r2SCAN on r2SCAN+rVV10 geometries gives a surface Hf atom (bonded to 5 O, and to Cl of the adsorbate; 0.8 Å below the adsorbate-free surface's top heavy atom; one of 2 alike) beside reacted SiCl4 (split into Cl3Si (on Hf and O) and Cl (on Hf)) on bare monoclinic HfO2(001) (coverage 0.95 per nm²) (remark: the surface is metastable, as it has a lower form; includes a rearrangement of the slab; other products may be lower) a ground-state Bader charge of Hf of 2.58 e, a Q_Bader of Hf (final state, incl. core-hole charge) of 2.71 e and a range of initial-state Hf 4f7/2 core-level shifts among like atoms (max − min) of 0.35 eV.